{"formula": "Cs-Rb-Hg-Bi compound Cs₂Rb₂HgBi₂", "sg": "R3̄m", "xc": "r2SCAN meta-GGA", "a [Å]": 6.436, "c-axis lattice parameter [Å]": 32.37}
{"formula": "Ba₂SbSnP", "sg": "P2₁/m", "case": "(100) surface, 7.4 Å thick film", "xc": "GW (G₀W₀@r2SCAN)", "computed band-gap energy [eV]": 1.46}
{"formula": "Hf-Zr-Zn compound HfZr₄Zn₃", "sg": "P4/mmm", "case": "zirconium-site lutetium (next to 4 Hf, 4 Zn and 4 Zr), 1/16 substitution", "xc": "r2SCAN meta-GGA", "remark": "doubtful: it relaxed to a cell whose proportions differ from the given one's by over 8%", "density of states within about 0.4 eV of the Fermi energy [states/eV per atom]": 0.756}
{"formula": "Ni-Cu-Al compound Ni₂CuAl₄", "sg": "R3̄m", "xc": "HSE06 hybrid DFT", "remark": "doubtful: it includes the strain energy of another functional's geometry", "formation enthalpy [eV per atom]": -0.51}